{"compound": "Te₄O₆Cl₃F", "space_group": "P1, triclinic", "method": "rev-vdW-DF2", "remark": "doubtful: the cell and its end members may not have kept one structure", "alloy formation enthalpy from the P1̄ parent compounds Te₂O₃F₂ and Te₂O₃Cl₂ [meV/atom]": 12.81}